We ran r²SCAN+rVV10 on Aea2 Si2CN4(100) on P42/mnm MnO2(100) and found that its interfacial work of separation is 1.84 J/m², its d_min (film–substrate) is 1.66 angstrom and its interfacial dipole energy is -0.0309 eV.